Simulation summary

CaAu₆Sn₂ in P4/mmm, No. 123
functional: r²SCAN
wavelength (dip in reflectance): 670 nm
reflectance (dip in reflectance): 57 %

Li₈ThO₆ in R-3, No. 148
functional: r²SCAN
volume: 10 Å³ per atom

BaSrPuO6 in P312
functional: r2SCAN + spin-orbit coupling
valence spin splitting: 99 meV
valence spin splitting coefficient α: 0.27 eV Å
conduction spin splitting: 15 meV

monoclinic CaSi₂O₅
functional: r²SCAN
mean electron effective mass: 0.48 electron masses

Mg2Pd3Si in R-3m
functional: r²SCAN
nearest neighbours (Pd–Si): 2.45 Å
nearest neighbours (Mg–Pd): 2.80 Å

MgRhAl4 in Pmma
functional: r²SCAN
shear modulus: 52.8 GPa
Young's modulus: 133 GPa
Poisson ratio: 0.26
density: 3.80 g/cm³
hydrostatic bulk modulus: 94.0 GPa
universal anisotropy index: 0.30

ScNi₃ in P6₃/mmc, No. 194
functional: r²SCAN
unscreened plasma energy of free electrons: 3.76 eV
least unscreened plasma energy over polarisations: 3.04 eV
lowest plasmon: 10.93 eV
plasmonic quality −ε1/ε2 at 633 nm: 0.14
sunlight absorbed by an opaque piece: 38 %
daylight through a 10 nm film: 16 %

Ni6Be5B in Cmmm
functional: r²SCAN
states at the Fermi level per eV per atom of its element (Ni 3d): 0.50
states at the Fermi level per eV per atom of its element (B 2p): 0.27